1. cubic ordered Cs0.25Rb0.75I [Pm-3m]: PBEsol0 (remark: doubtful: it includes the strain energy of another functional's geometry) energy of mixing from RbI and CsI in the Fm-3m structure 7.606 meV/atom